Computed values

compound	space group	method	remark	ω_max(Γ) [cm-1]
rhombohedral In₃Al₂P₂Bi₃	#160	PBEsol	without LO-TO splitting	304